Within ωB97M-V//ωB97X-D3(BJ), the gas-phase protolysis SiCl(CH3)3 + CH3C(O)OH → SiCl(CH3)2(OC(CH3)(O)) + CH4 (remark: this method missed its lab check on activation energies) is found to have an activation enthalpy at 298 K (from separated reactants, singlet path) of 142.2 kJ/mol.
Within HSE06 ΔSCF on r2SCAN geometries, an In atom (neighbours O at 2.03, 2.11, 2.11 and 2.12 Å; nearest metal Zn at 2.85 Å; 2.0 Å from the defect) at an O vacancy (charge +2; the missing O was bonded to 2 In, 1 Ga and 1 Zn; nearest metals In at 2.0 Å, Zn at 2.0 Å, In at 2.4 Å, Ga at 2.6 Å and Ga at 3.6 Å) in amorphous mixed oxide of indium, gallium and zinc in the atomic proportions 2:3:1 (remark: not checked against measurements; a learned potential made the glass; without the cell's charged background, about 0.2 eV higher per unit of positive charge) is found to have a core-level In 3d binding-energy shift (relative to its element's mean in the defect-free film) of 0.77 eV.
A Ga atom (bonded to 5 O at 1.81 to 2.08 Å) in amorphous gallium zinc oxide with an atomic Ga:Zn ratio of 1:2 (pristine structure from quench run 5) was studied in r2SCAN with semicore states (remark: such values missed their lab check; a learned potential made the glass), where its quadrupole coupling C_Q of ⁷¹Ga equals -25.3 MHz.
Within transition-state theory on HSE06-D3(BJ)//r2SCAN+rVV10, the etch step SF6(g) → 4 F (each on 1 Si) + SF2 (on 1 C) (SF6 breaking its S-F bond) on bare 4H-SiC(11-20) (1.07 nm² cell) (remark: not checked against measurements; a spin crossing wasn't calculated) is found to have a log10 of the rate of crossing the barrier in s⁻¹ (from the gas at 1 Torr, per free site, 25 °C) of -0.3, a log10 of the rate of crossing the barrier in s⁻¹ (from the gas at 1 Torr, per free site, 250 °C) of 1.1, a log10 of the rate of crossing the barrier in s⁻¹ (from the gas at 1 Torr, per free site, 600 °C) of 2.1, a log10 of the rate constant of crossing the barrier in s⁻¹ (from the adsorbed state, 25 °C) of 5.5, a log10 of the rate constant of crossing the barrier in s⁻¹ (from the adsorbed state, 250 °C) of 8.6 and a log10 of the rate constant of crossing the barrier in s⁻¹ (from the adsorbed state, 600 °C) of 10.3.
Within LDA on r2SCAN+rVV10 geometries, (001)-oriented polar orthorhombic Hf0.5Zr0.5O2 (space group Pca2_1) between short-circuited (110)-oriented tungsten electrodes (8 cation planes thick, ordered alloy, bcc W strained to fit the film, abrupt single-domain model, polarization counted from cubic fluorite, with Y in place of all the outermost cations and 1/2 O removed for each outermost cation at its top interface, at the bottom electrode) (remark: the same calculation in r2SCAN+rVV10 missed its lab check; includes any change in the interface's bonding) is found to have a change in the electron barrier on polarization switching (pointing away from the electrode minus toward it) of -0.55 eV.
Within RPBE//rev-vdW-DF2, the SiH3-elimination step cyclo[CH(SiH3)CHCHCHCH]* → (Cp)* + SiH3* on a Mo/Si-terminated tetragonal MoSi2(110) slab (remark: not checked against measurements) is found to have a reaction energy (each species adsorbed separately) of 0.19 eV.
Within harmonic transition-state theory on optB88-vdW//rev-vdW-DF2, the dissociation step Al(CH3)2Cl(a) → Al(CH3)Cl(a) + CH3(a) on the Al-terminated Al3Ta(110) slab with extra Al preadsorbed at an areal density of 17.2 nm⁻² (lateral cell area: 1.4 nm²) (remark: the same calculation in rev-vdW-DF2 missed its lab check on clean surfaces' barriers; may be too fast, as any rise to the separated fragments isn't counted) is found to have a log10 of the forward rate constant in s⁻¹ (200 °C) of 7.1, a log10 of the forward rate constant in s⁻¹ (300 °C) of 7.9, a log10 of the forward rate constant in s⁻¹ (400 °C) of 8.5 and a log10 of the reaction probability per collision from the gas (300 °C) of -0.6.
Within RPBE//r2SCAN+rVV10, the reaction HF(g) → F(surface) + 1/2 H2(g) on initially bare GaN(10-10), after adsorbing 8.1 F per nm² (0.99 nm² cell) (remark: not checked against measurements; a rebuilt layer, which a real surface needn't reach) is found to have a mean reaction energy (from zero up to this coverage) of -0.51 eV.